First-principles data

compound	symmetry	case	method	remark	result
reaction of MoO2(NH2)Br with NH3 to form MoO2(NH2)2 and HBr in the gas phase	-	-	CCSD(T)//ωB97X-D3(BJ)	the same calculation in ωB97M-V missed its lab check on activation energies; the saddle lies below the separated products; its basis overbinds saddles with such heavy atoms, so the barrier is probably too low	H(TS) − H(separated reactants) at 298 K on the singlet (S = 0) surface 58.5 kJ/mol
reaction Ti(N(CH3)2)3(Cp)* → Ti(cyclo[CCHCHCHCH])(N(CH3)2)3* + H* on Si-terminated C54-TiSi2(111) precovered with 8.8 Cl per nm²	-	supercell area of 1.82 nm²	harmonic transition-state theory on RPBE//rev-vdW-DF2	the surface itself rearranges; counts from the reactant's rearranged layer; the top may be too high, as its layer is in a higher form than the reactant's; may include a further rebuilding of the surface; may be too fast, as any rise to the separated fragments isn't counted	decadic logarithm of the reactive sticking coefficient at 300 °C in the absence of blocking by the layer -37.0
polar orthorhombic (Pca21) Hf0.5Zr0.5O2 with Sc on 9.38% of the cation sites and V on 9.38% of the cation sites	-	stress-free, one quasi-random Hf13Zr13Sc3V3O64 cell, single domain, axis 1 the long one and 3 along the polarization as counted from fluorite	DFT-LDA	not checked against measurements	second-order elastic constant C11 302 GPa; second-order elastic constant C22 343 GPa; second-order elastic constant C33 338 GPa; second-order elastic constant C23 109 GPa; second-order elastic constant C13 80 GPa; second-order elastic constant C12 103 GPa
GaAs(110) (clean surface)	-	O atom (in OH; bonded to H, and to Ga of the surface) of the adsorbed product of the step H2O → OH* + H* (H2O dissociates at a bond to H), adsorbed at an areal density of 0.74/nm²	PBEsol ΔSCF on r2SCAN+rVV10 geometries	its lab check passed, but had no case like this; the product may have lower forms	O 1s core ionization energy (relative to the vacuum level of the surface with no adsorbate, calibrated using one experimental peak) 535.20 eV
reaction Ru(cymene)(tmm)* → Ru(cyclo[C(CH(CH3)2)CHCHC(CH2)CHCH])(tmm)* + H* on Ru(0001) precovered with 7.5 CO per nm²	-	1.59 nm² cell, cymene: p-cymene, tmm: trimethylenemethane	harmonic transition-state theory on optB88-vdW//rev-vdW-DF2	the same calculation in rev-vdW-DF2 missed its lab check on clean surfaces' barriers; any barrier to entering the layer is left out; may be too fast, as any rise to the separated fragments isn't counted	decadic logarithm of the reactive sticking coefficient at 300 °C in the absence of blocking by the layer 0.0
luzonite Ga0.75Al0.25As	P-43m	Cl-for-As substitution, ordered alloy, under the most favorable growth conditions for the defect, Δμ_Cl = -2.26 eV and Δμ_As = -0.9 eV relative to the elemental phases	r2SCAN with HSE06 band edges	not checked against measurements	defect formation energy ΔHD,q (q = +2, EF = EV) 0.54 eV; defect formation energy ΔHD,q (q = +1, EF = EV) 1.77 eV; defect formation energy ΔHD,q (q = 0, EF = EV) 2.81 eV; defect formation energy ΔHD,q (q = -2, EF = EV) 6.88 eV; E_form (EF at midgap) 2.21 eV
slab model of the monoclinic HfO2 (001) surface (P21/c, free-standing, 6 cation layers)	-	1 Ba_Hf and 1 V_O in a bare 2×1 cell of 53 Å², dopants in the first subsurface cation layer	one-shot HSE06 on r2SCAN+rVV10 orbitals and geometries	not checked against measurements	solution energy per barium atom from rock-salt BaO, releasing monoclinic HfO2 0.815 eV per Ba
β-Si3N4(0001) with 6.0 NH2/nm² and 6.0 NH/nm²	-	band of the bend of NH bonded to two Si (the highest in wavenumber of 3 such; one mode per cell) at the reacting site after the step N-H* + HfI4 → N-HfI3* + HI, 1.5 nm² surface cell	rev-vdW-DF2	not checked against measurements; the product may have lower forms	IR intensity per cell with the field normal to the surface 0.0 km/mol